{"compound": "gaseous nitrogen trifluoride (NF3)", "system": "F atom (bonded to N; one of 3 alike), isolated-molecule calculation", "method": "CCSD(T) with a fixed core hole on r2SCAN+rVV10 geometries", "F 1s BE shift (reference: F attached to H in HF vapor) [eV]": 0.63}
{"compound": "bare Rh(111)", "system": "Cl atom (in Cl2Si; bonded to Si, and to Rh of the surface) of reacted SiHCl3 (split into Cl2Si (on Rh), H (on Rh) and Cl (on Rh)), coverage 1.01 per nm²", "method": "r2SCAN ΔSCF on r2SCAN+rVV10 geometries", "remark": "its lab check passed, but had no case like this; other products may be lower", "Cl 2p3/2 BE (vs. EF, one-point calibration to experiment) [eV]": 198.80}
{"compound": "clean (110) surface of GaAs", "system": "reaction CBr4(g) → CBr3* + Br* (dissociative adsorption; CBr3 goes to the As atom and Br to the Ga atom) at two top atoms that face each other across a trough (bare Ga and bare As), surface cell area 1.35 nm²", "method": "HSE06-D3(BJ)//r2SCAN+rVV10", "remark": "r2SCAN+rVV10 missed its lab check on barriers; a spin crossing wasn't calculated; its electronic state is in doubt", "activation energy with respect to the adsorbed reactant [eV]": 0.61, "apparent barrier referenced to separated reactants [eV]": -0.25, "reverse activation barrier Ea(rev) [eV]": 1.80, "effective energy barrier (largest climb from any state to any later state on the path) [eV]": 0.61}
{"compound": "Co", "space_group": "P63/mmc", "system": "[-12-10]-oriented step edge on the (10-10) face, not reconstructed, height of one monolayer", "method": "RPBE on rescaled PBEsol geometries", "remark": "the same calculation in r2SCAN+rVV10 missed its lab check", "E_step per unit length (extrapolated to L → ∞ from terrace widths L = 7.9–15.8 Å) [meV/Å]": 106.1}
{"compound": "fluorine at the (20-21)[1-210] symmetric tilt grain boundary in hcp ruthenium", "system": "area per solute atom of 0.72 nm²", "method": "RPBE", "remark": "the same calculation in r2SCAN missed its lab check", "lowest segregation energy, referenced to a substitutional site in bulk Ru (negative values favour segregation) [eV]": -1.53}
{"compound": "N-vacancy defect near the interface of pseudomorphically strained Al0.25Ga0.75N on GaN(0001)", "system": "1.0 Å into the Al0.25Ga0.75N from interface 1, the Ga face, (0001), of GaN against Al0.25Ga0.75N, total charge +1, reaction: the N vacancy + H2 → 2 H on its cations", "method": "r2SCAN + transition-state theory with a kT/h prefactor", "remark": "one path at one site in one model; not checked against measurements", "log10 of the reverse-reaction rate per second with zero-point vibrational energy correction, 125 °C": -11.3, "log10 of the reverse-reaction rate per second with zero-point vibrational energy correction, 400 °C": -1.2}
{"compound": "monoclinic ZrO2", "system": "In_Zr center, charge +1, spin 1, about C1 symmetry, nucleus: O with 2 Zr at 2.08 to 2.13 Å and 1 O at 2.32 Å, 2.98 Å from the atom with the most spin", "method": "HSE", "remark": "a lower, rearranged state exists", "¹⁷O A-tensor eigenvalue of smallest magnitude [MHz]": 25.5, "¹⁷O A-tensor eigenvalue of intermediate magnitude [MHz]": 27.0, "principal component of A(¹⁷O) with the largest absolute value [MHz]": -124, "core contribution to the ¹⁷O Fermi contact term [MHz]": 43.2}
{"compound": "a-TeO2", "system": "reaction Te-O + HF → Te-F + H-O of one molecule with one Te-O bond, at one 1.84 Å bond picked for a low transition state and for a low product, with the attacked Te bonded to 3 O, and the leaving O to 1 Te", "method": "r2SCAN+rVV10", "remark": "a learned potential made the glass; the molecule splits at another bond first; the attacked bond doesn't fully break", "computed Γ-point band gap of the product supercell [eV]": 2.98}
{"compound": "hydroxylated wurtzite ZnO(0001) surface with 5.6 OH per nm² in bridge sites", "system": "C atom (in C2H5Zn; bonded to 2 H, C and Zn) of reacted ZnEt2 (split into C2H5Zn (on O) and C2H5 (on Zn)), at a coverage of 0.92/nm²", "method": "HSE06 ΔSCF on r2SCAN+rVV10 geometries", "remark": "not checked against measurements; the slab has an unscreened polarization field; other products may be lower", "C 1s core-level shift vs. C bonded to 2 H, C and Zn in gas-phase ZnEt2 [eV]": -2.61}
{"compound": "SiC", "space_group": "F-43m", "system": "oxygen interstitial at the C-core Lomer edge dislocation, Burgers vector 1/2⟨110⟩, line along ⟨110⟩, glide plane (001), core structure: 5/7 ring, one defect per 12.3 Å of line", "method": "HSE06 on r2SCAN geometries", "remark": "the same calculation in r2SCAN missed its lab check in Si; the crystal between the cell's cores is strongly sheared", "binding energy to the dislocation (positive = attractive) at a Fermi level 0.34 eV above the VBM [eV]": 4.20, "binding energy to the dislocation (positive = attractive) at a Fermi level 2.18 eV above the VBM [eV]": 4.20}
{"compound": "wurtzite GaN", "space_group": "P63mc", "system": "nearest-neighbor Li_Ga–As_N pair, charge +1, spin 1/2, about C1 symmetry, nucleus: Ga with 3 N at 1.91 to 1.94 Å and 1 As at 2.46 Å, 2.46 Å from the atom with the most spin", "method": "PBEsol on HSE06 geometries", "remark": "a lower, rearranged state exists", "⁶⁹Ga quadrupole coupling constant [MHz]": 27.3, "Voronoi spin population of the atom [electrons]": 0.046}
{"compound": "Co2Si", "space_group": "Pnma", "system": "antisite disorder, long-range order parameter 0.74, where 1 is ordered and 0 random, begun with parallel moments, atoms at rest, averaged over directions, two spin channels in parallel", "method": "LDA + Kubo-Greenwood on PBEsol geometries", "remark": "not checked against measurements; may be somewhat high, as the method gives the perfect crystal a resistivity too; spin mixing could raise it; the host has few or slow carriers, so it may be off severalfold; any ferromagnetism of this host is weak, and may not be real", "ρ0 [μΩ-cm]": 158}
{"compound": "the reaction MoH2Cp2* → MoH2(cyclo[CCHCHCHCH])(Cp)* + H* on Si-terminated tetragonal MoSi2(112) precovered with 4.8 CH3 per nm²", "system": "1.65 nm² cell", "method": "RPBE//rev-vdW-DF2", "apparent activation barrier, referenced to the gas-phase reactant [eV]": 3.61}
{"compound": "the transition state of the gas-phase ligand exchange Sb(N(CH3)2)3 + SiH2Cl2 → Sb(N(CH3)2)2Cl + SiH2ClN(CH3)2", "system": "singlet path", "method": "ωB97X-D3(BJ)", "abs(ν_imag) [1/cm]": 150, "overall charge on the first reactant's atoms by Hirshfeld (stockholder) partitioning [e]": 0.25}
{"compound": "N_O + H near the interface of amorphous Al2O3 on amorphous InGa3Zn2O8", "system": "0.2 Å deep in a-InGa3Zn2O8, measured from interface 1", "method": "TASK", "remark": "one site in one model; a metastable level in HSE06; the glass itself may hold the carrier; the passivant doesn't stay bonded at the defect; includes a wider rearrangement of the stack; an unsure charge correction; its depth differs with its charge; the same calculation in HSE06 missed its lab check", "(+6/+5) charge transition level above the VBM of amorphous InGa3Zn2O8 [eV]": 0.26}
{"compound": "bare Ta(110)", "system": "reaction Cl* + SiMe3* → SiMe3Cl (ligand's removal by a reducing agent's fragment; following SiMe3Cl → SiMe3* + Cl*; the grafted Si is bonded to three Ta of the surface), 1.23 nm² cell", "method": "r2SCAN+rVV10", "transition-state interatomic distance of the Si–Cl bond made in the reaction [Å]": 2.50, "TS bond length r(Si–Ta), shortest of 3 bonds broken in the reaction [Å]": 3.60, "TS bond length r(Si–Ta), longest of 3 bonds broken in the reaction [Å]": 4.57, "TS bond length r(Cl–Ta), shortest of 3 bonds broken in the reaction [Å]": 2.61, "TS bond length r(Cl–Ta), longest of 3 bonds broken in the reaction [Å]": 3.53, "R(C-Ta) in the transition-state geometry, shorter of the two bonds broken [Å]": 3.93}